Si-I, interstitial Mo atom, neutral, 1e20 defects/cm³ by HSE06 (partly with r2SCAN force constants) + T-matrix and Boltzmann transport (remark: the same calculation in r2SCAN missed its lab check; from a small supercell, whose images affect the defect strongly) → relative reduction in κ_ph (300 K) 59 %, increase in inverse thermal conductivity at room temperature 8.2 m K/kW